DFT results

When interstitial O in 4H-SiC (P63mc) (4H polytype, charge -1, spin 1/2, about Cs symmetry, nucleus: C with 4 Si at 1.88 to 1.90 Å, 3.6 Å from the atom with the most spin) is calculated with DD-PBE0 on HSE06 geometries (remark: this charge is never the stable one; probably depends on the cell's size), the isotropic ¹³C hyperfine coupling a is 32.6 MHz, the axial ¹³C hyperfine coupling b (A∥ = a + 2b) is 0.31 MHz and the net spin on the atom (in its Voronoi cell) is 0.007 electrons.
We ran DD-PBE0 on HSE06 geometries on F at a substitutional site in C (Fd$\bar{3}$m) (charge +2, spin 1/2, about C3v symmetry, nucleus: C with 4 C at 1.53 to 1.55 Å, 2.53 Å from the atom with the most spin, mean of 3 alike, the higher in isotropic coupling's size of 2 such) and found that its isotropic ¹³C hyperfine coupling a is 10.0 MHz, its axial ¹³C hyperfine coupling b (A∥ = a + 2b) is 0.79 MHz and its net spin on the atom (in its Voronoi cell) is 0.006 electrons.